DFT results

We ran PBEsol on a (110)-oriented slab of MnSc2Mg2S6 (thickness: approx. 10 Å, indexing: ordered cell) and found that its total magnetic moment per atom is 0.45 μB/atom.

When the (110) surface of GaMoO4 in I4_1md (thickness t = 4.6 Å) is calculated with HSE06 (remark: doubtful: it includes the strain energy of another functional's geometry), the specific surface energy is 0.95 J m-2.